First-principles data

GaSiSb (P-3m1) was studied in MS1, where its ΔEf equals 0.05 eV atom⁻¹.
TiTe3 (P2_1/m) was studied in rVV10, where its compression modulus equals 36 GPa.